formula & symmetry & case & method & remark & result \\
\hline
W(110)/a-HfO2/W(110) stack with 6.2 extra O atoms per nm² & - & O atom (bonded to 2 W at 2.15 to 2.16 Å and 2 Hf at 2.21 to 2.35 Å; 1.6 Å into the amorphous HfO2 from the electrode's outer plane) in a stack & PBEsol ΔSCF on r2SCAN geometries & atoms' shifts narrowly missed their lab check; one small model of the interface; the stack has a lower, rebuilt form; the oxide's binding energies are probably too high & O 1s binding energy relative to the Fermi level, calibrated to one measured line 530.94 eV \\
gaseous AuBr3 & - & name: gold tribromide & binary-encounter-Bethe (BEB) theory on Hartree-Fock orbitals with an ωB97M-V threshold & not checked against measurements; its ionization threshold is unsure; Hartree-Fock's electronic state may differ from DFT's & electron-impact total ionization cross section (TICS) at 10 eV 0.00406 Å²; electron-impact total ionization cross section (TICS) at 12 eV 0.546 Å²; electron-impact total ionization cross section (TICS) at 15 eV 2.90 Å²; electron-impact total ionization cross section (TICS) at 20 eV 6.76 Å²; electron-impact total ionization cross section (TICS) at 30 eV 11.7 Å²; electron-impact total ionization cross section (TICS) at 50 eV 15.5 Å² \\
amorphous InGaZnO4 & - & Zn atom (bonded to 4 O and 1 H; to 5 O without the defect; 1.80 Å from the defect) at an O vacancy holding two H (charge 0; as two H on metals; the missing O was bonded to 2 In, 1 Ga and 1 Zn; nearest metals Ga at 2.1 Å, In at 2.2 Å, Zn at 2.3 Å, In at 2.5 Å and Zn at 3.2 Å) & r2SCAN & not checked against measurements; a learned potential made the glass; with the core hole its sign may differ & Zn 1s BE shift (initial state only) vs. mean Zn BE of the defect-free film -0.08 eV; ΔEB(Zn 1s, initial state) with respect to the same site in the defect-free cell 0.15 eV \\
bare Al(111) & - & surface Al atom (bonded to 8 Al, and to 2 O of the adsorbate; 0.2 Å above the adsorbate-free surface's top heavy atom) beside reacted O2 (split into 2 × O (on Al)), coverage 0.91 per nm² & r2SCAN+rVV10 & other products may be lower & min. Al-Al bond distance 2.77 Å; largest bond length d(Al–Al) 3.00 Å; Al–O(ads) bond length 1.82 Å \\
OH-terminated amorphous HfO2 (6.7 OH nm⁻²) & - & reaction O-H* + HfCp(NMe2)3 → O-Hf(C5H5)(NMe2)2* + HNMe2 (HfCp(NMe2)3 = (cyclopentadienyl)tris(dimethylamido)hafnium) at a full inhibitor layer of trimethoxy(propyl)silane (bound by Si(nPr)(OMe)3 + H* → SiC5H13O2* + CH4O; 2.5 per nm²), less one molecule per cell,, surface cell area 1.19 nm² & r2SCAN+rVV10 & not checked against measurements; one patch of a glass that a learned potential made & transition-state energy relative to the separated reactants 0.49 eV; ΔE‡ (from the adsorbed state) 1.55 eV; change in transition-state energy on inhibition, inhibited minus uninhibited, most favourable site on each surface 2.22 eV; ΔE, separated reactants → adsorbed products -0.29 eV; energy of the separated products relative to the separated reactants -0.33 eV \\
gaseous CBrI3⁺ & - & doublet, rearranged, cation of: bromotriiodomethane & ωB97X-D3(BJ) & - & internuclear separation R(C–Br) 1.885 Å; distance between the closest pair of carbon and iodine atoms 2.091 Å \\
polar orthorhombic (Pca21) Hf0.5Zr0.5O2 with Y on 12.5% of the cation sites, Ge on 6.25% of the cation sites and compensating vacancies on 3.12% of the O sites & - & stress-free, one quasi-random Hf13Zr13Y4Ge2O62 cell, single domain, axis 1 the long one and 3 along the polarization as counted from fluorite & LDA & not checked against measurements & elastic constant C44 54 GPa; elastic constant C55 65 GPa; elastic constant C66 97 GPa \\
rhodium telluride Rh3Te2 & Cmcm & DFT-r2SCAN optimised structure, a0 < c0 < b0 & r2SCAN with spin–orbit coupling & - & ballistic-limit conductance per cross-sectional area, current crossing the (111) plane 0.544 ×10¹⁵ S/m² \\